First-principles data

Calculations on SnZrS4 [C2/m, #12] (same cell size and shape as ZrTiS4) with DFT-LDA yield a computed energy gap of 0.00 eV.